Computed values

reaction MoCp(CO)* → Mo(CO)* + (Cp)* on Mo(321) / harmonic transition-state theory on r2SCAN+rVV10//rev-vdW-DF2 (remark: the same calculation in rev-vdW-DF2 missed its lab check on barriers; the barrier may be far too high, as the path may not begin at the reactant's lowest pose; DFT didn't follow the whole path) / log10(k1/s⁻¹), forward step, T = 200 °C 5.3 / log10(k1/s⁻¹), forward step, T = 300 °C 6.6 / log10(k1/s⁻¹), forward step, T = 400 °C 7.6 / log10 of the reverse rate constant in s⁻¹ at 300 °C, per site at unit coverages 6.6
RuCl₄* + AlH₃* → AlH₃Cl* + RuCl₃* on Ru(0001) / harmonic transition-state theory on r2SCAN+rVV10//rev-vdW-DF2 (remark: the same calculation in rev-vdW-DF2 missed its lab check on barriers; the saddle is only one stage's, and another may be higher; DFT didn't follow the whole path) / log10 of the forward rate constant in site⁻¹ s⁻¹ at 200 °C and unit coverages 7.9 / log10 of the forward rate constant in site⁻¹ s⁻¹ at 300 °C and unit coverages 8.7 / log10 of the forward rate constant in site⁻¹ s⁻¹ at 400 °C and unit coverages 9.3 / log10 of the reverse rate constant in s⁻¹ at 300 °C, per site at unit coverages 4.2
Rh(acac)3* → Rh(acac)2* + acac* on H-precovered Rh(111) (5.1 H/nm²), 1.57 nm² cell, acac: acetylacetonate / harmonic transition-state theory on optB88-vdW//rev-vdW-DF2 (remark: the same calculation in rev-vdW-DF2 missed its lab check on clean surfaces' barriers; DFT didn't follow the whole path; may be too fast, as any rise to the separated fragments isn't counted) / log10(k1/s⁻¹), forward step, T = 200 °C 3.8 / log10(k1/s⁻¹), forward step, T = 300 °C 5.5 / log10(k1/s⁻¹), forward step, T = 400 °C 6.7
reaction Ir(cod)(Cp)* + O* → Ir(Cp)* + cyclo[CH(O)CH2CH2CHCHCH2CH2CH]* on Ir(111), cod: 1,5-cyclooctadiene / harmonic transition-state theory on optB88-vdW//rev-vdW-DF2 (remark: the same calculation in rev-vdW-DF2 missed its lab check on barriers; the path may rise further; only an estimate, as no saddle converged) / log10 of the forward rate constant in site⁻¹ s⁻¹ at 200 °C and unit coverages 11.4 / log10 of the forward rate constant in site⁻¹ s⁻¹ at 300 °C and unit coverages 11.7 / log10 of the forward rate constant in site⁻¹ s⁻¹ at 400 °C and unit coverages 11.8 / log10 of the reverse rate constant in s⁻¹ at 300 °C, per site at unit coverages -3.3